formula, symmetry, system, functional, remark, result
CsSnI2Br, P4/mmm, -, revPBE, without LO-TO splitting, highest phonon wavenumber at q = 0 (without LO–TO splitting) 38 cm-1
orthorhombic Hf2KO6Y, Amm2, under an applied pressure of 15 GPa, PBEsol, -, hole effective mass (harmonic mean over directions) 1.392 mₑ